Simulation summary

We ran DFT-r2SCAN on a (100)-oriented surface of Sr<sub>2</sub>Au<sub>3</sub>GaAl<sub>4</sub> (P-4m2) (terminated by SrAuGaAl<sub>2</sub> over SrAu<sub>2</sub>Al<sub>2</sub> and, on the other side, terminated by SrAu<sub>2</sub>Al<sub>2</sub> over SrAuGaAl<sub>2</sub>) and found that its mean specific surface energy is 1.00 J/m² and its mean tensile surface stress τ (in-plane average) is 1.1 N/m.
We ran DFT-r2SCAN on a (111)-oriented surface of half-Heusler TiNiSn (terminated by Sn over Ni and, on the other side, terminated by Ti over Ni) and found that its mean specific surface energy is 1.86 J/m² and its mean tensile surface stress τ (in-plane average) is 0.5 N/m.
When the (110) surface of Y2MnO4(AsO4) (I-4m2) (ending in 2 O over YAs and, on the other side, ending in 2 O over YMn) is calculated with r2SCAN+U, the mean specific surface energy is 0.94 J/m², the energy of occupied surface states above the valence band maximum is 0.37 eV and the mean tensile surface stress τ (in-plane average) is 1.7 N/m.
We ran DFT-r2SCAN on the (0001) surface of Ti2Co3Ga (P-3m1) (ending in half a plane of Co over Ga and, on the other side, ending in half a plane of Co over Ti) and found that its mean specific surface energy is 2.59 J/m² and its mean tensile surface stress τ (in-plane average) is 2.1 N/m.
We ran DFT-r2SCAN on the (10-11) surface of epsilon-NiIn (P6/mmm) (ending in In over NiIn and, on the other side, ending in 2 Ni over In) and found that its mean specific surface energy is 1.45 J/m² and its mean tensile surface stress τ (in-plane average) is 1.0 N/m.
When a (0001)-oriented surface of La<sub>3</sub>YAl<sub>8</sub> (P3m1) (terminated by half a layer of Al over La and, on the other side, terminated by half a layer of Al over La and 3 Al) is calculated with DFT-r2SCAN, the mean specific surface energy is 1.04 J/m² and the mean tensile surface stress τ (in-plane average) is 1.6 N/m.
We ran r2SCAN+rVV10 on a (011)-oriented surface of BaIn<sub>2</sub>Se<sub>4</sub> (Fddd) (terminated by Se over 3 Se and, on the other side, terminated by 4 Se over In) and found that its mean specific surface energy is 0.45 J/m², its energy of occupied surface states above the valence band maximum is 0.25 eV and its mean tensile surface stress τ (in-plane average) is 0.4 N/m.
When the (30-1) surface of CdZnTe2 (Cm) (ending in CdZnTe2 over CdZnTe2) is calculated with r2SCAN+rVV10, the mean specific surface energy is 0.41 J/m² and the mean tensile surface stress τ (in-plane average) is 0.3 N/m.
We ran DFT-r2SCAN on a (100)-oriented surface of Ca<sub>2</sub>MnGaO<sub>5</sub> (Ima2) (terminated by O over Ca and, on the other side, terminated by GaO over O) and found that its mean specific surface energy is 1.57 J/m² and its mean tensile surface stress τ (in-plane average) is 0.5 N/m.
When the (103) surface of Ag2ZnSnS4 (I-4) (ending in S over Zn and, on the other side, ending in Sn over S) is calculated with DFT-r2SCAN, the mean specific surface energy is 0.53 J/m² and the mean tensile surface stress τ (in-plane average) is 0.1 N/m.
When the (10-10) surface of MgRh6As4 (P-6m2) (ending in Mg over 2 Rh and, on the other side, ending in Rh over 2 As) is calculated with DFT-r2SCAN, the mean specific surface energy is 1.39 J/m² and the mean tensile surface stress τ (in-plane average) is 2.4 N/m.
We ran DFT-r2SCAN on the (110) surface of Ti5Te (Cmmm) (ending in Te over Ti and, on the other side, ending in Ti over Ti and Ti) and found that its mean specific surface energy is 1.44 J/m² and its mean tensile surface stress τ (in-plane average) is 1.4 N/m.